Calculated properties

When WC-type hafnium monosulfide is calculated with DFT (r2SCAN), the shear modulus μ is 101 GPa and the Young's modulus is 250 GPa. We ran r2SCAN+rVV10 on monoclinic LuAM and found that its shear modulus μ is 76 GPa and its Young's modulus is 196 GPa. We ran r2SCAN+rVV10 on Cs₃LaSb₂O₆ in P3̄m1, No. 164 and found that its shear modulus μ is 22 GPa and its Young's modulus is 55 GPa. We ran DFT (r2SCAN) on NiAsO₃ in P3̄1m, No. 162 and found that its shear modulus μ is 49 GPa and its Young's modulus is 126 GPa. When garnet-type Mn₃Fe₂Ge₃O₁₂ is calculated with r2SCAN+U, the shear modulus μ is 58 GPa and the Young's modulus is 154 GPa. When Sc₄As₃Se in Cmmm, No. 65 is calculated with DFT (r2SCAN), the shear modulus μ is 63 GPa and the Young's modulus is 154 GPa. When Bi2W2O9 in Pbcn is calculated with DFT (r2SCAN), the shear modulus μ is 52 GPa and the Young's modulus is 125 GPa. When ZrMo₇ in P4/mmm, No. 123 is calculated with DFT (PBEsol), the shear modulus μ is 106 GPa and the Young's modulus is 279 GPa. When CuGa2AsTe2 in Cmc21 is calculated with r2SCAN+rVV10, the shear modulus μ is 30 GPa and the Young's modulus is 76 GPa. We ran DFT (PBEsol) on Ir₂Si in Pnma, No. 62 and found that its shear modulus μ is 121 GPa and its Young's modulus is 321 GPa. When Sc₃S₄ in I4/mmm, No. 139 is calculated with DFT (r2SCAN), the shear modulus μ is 60 GPa and the Young's modulus is 148 GPa. When FeTe₆O₁₃ in R3̄, No. 148 is calculated with r2SCAN+U, the shear modulus μ is 26 GPa and the Young's modulus is 65 GPa.